Calculations on ordered W₀.₅Mo₀.₅F₃ (P31c) with r²SCAN yield an E_form of -2.35 eV per atom.

With r2SCAN+rVV10, we obtain for IrAsS (Pca2₁) an E_form of -0.72 eV per atom.

Calculations on NaMnO₂ (R3̄) with r2SCAN+U yield an E_form of -1.87 eV per atom.

With r2SCAN+rVV10, we obtain for LiAg3S2 (Ibam) an E_form of -0.44 eV per atom.

With r²SCAN, we obtain for scheelite-type KReO₄ an E_form of -2.05 eV per atom. Measurements on it find a formation enthalpy of -1105 kJ/mol.

With HSE06, we obtain for KCuAsO₄ (I4̄) an E_form of -1.35 eV per atom.

Calculations on MgRu4Sn3 (R3) with r²SCAN yield an E_form of -0.01 eV per atom.

Calculations on SiP₂H₂ (Fdd2) with r²SCAN yield an E_form of -0.07 eV per atom.

With r²SCAN, we obtain for PdPtAl (Pnma) an E_form of -0.90 eV per atom.

Calculations on MgAl₂S₄ (I4̄) with r²SCAN yield an E_form of -1.39 eV per atom.

With r2SCAN+rVV10, we obtain for MgGa₂ZrN₄ (P3̄m1) an E_form of -1.04 eV per atom.

With r²SCAN, we obtain for Ce2FeSb4 (P-4m2) an E_form of -0.78 eV per atom.